Simulation summary

r²SCAN gives ScFeIn5 (#123) a plasma frequency of 2.80 eV, a root-mean-square Fermi velocity of 4.62 ×10⁵ m/s, a ρ·λ of 31.6 ×10⁻¹⁶ Ω m², a smallest principal plasma frequency of 2.54 eV, an ωp,max of 3.26 eV and a ρλ product along the best axis of 23.2 ×10⁻¹⁶ Ω m².

r²SCAN predicts that Li2Mg6Pd (#164) has a Pd 4d orbital occupancy per atom of 9.7 and a normalized first moment of the occupied Pd 4d projected density of states about EF of -2.98 eV.